Simulation summary

We ran PBEsol+DMFT on Pb₂Mn₃Sc in P-3m1, trigonal (remark: not the ground state) and found that its largest lasting moment of a d shell in the paramagnet is 3.113 μB and its largest instantaneous moment of a d shell is 3.381 μB.